DFT (r2SCAN) run on Ni2Ir5Pt2 in P-3m1 finished: net magnetic moment μ = 0.00 μB/atom
r²SCAN+rVV10 run on Ga3Cl7 in Pna2_1 finished: bulk modulus B_0 = 12 GPa
G₀W₀@r²SCAN (with r²SCAN's spin-orbit coupling added) run on MgHgZn2Te4 in I-4 finished: calculated G0W0+SOC direct band gap = 1.76 eV, calculated E_g,dir − E_g (G0W0+SOC) = 0.00 eV
DFT (r2SCAN) run on Co6O7(OH)5 in P21/m finished: bulk modulus B_0 = 168 GPa